Simulation summary

formula & space group & case & theory & remark & result \\
\hline
monoclinic Ge$_{2}$Si & Cm, No. 8 & point defect Si$_{Ge}^{×}$ (next to 4 Ge), 30-atom supercell, Ge-rich conditions & r²SCAN & doubtful: it includes the strain energy of another functional's geometry & energy of formation 0.03 eV \\
rhombohedral Ti$_{8}$C$_{5}$ & R-3m, No. 166 & point defect Sc$_{Ti}$ (3-fold site), on 1 of 16 sublattice sites & LDA & doubtful: it includes the strain energy of another functional's geometry & substitution energy 0.43 eV \\